Simulation summary

[DFT (PBEsol)] SrHg₂CO (space group P3m1): cell volume per atom = 18.6 Å³/atom
[PBE+D3(BJ)] Sr₃Fe₂O₅Br₂ (space group I4/mmm), ε_[001] = +1.5%, uniaxial: average lateral strain = -0.172 %